DFT results

Bi diffusion along the Σ5 (310)[001] symmetric tilt grain boundary in fcc Cu; PBEsol (remark: the same calculation in r2SCAN missed its lab check; may depend on the cell's width); energy of the Bi interstitial/interstitialcy relative to the lowest-energy Bi configuration there 0.30 eV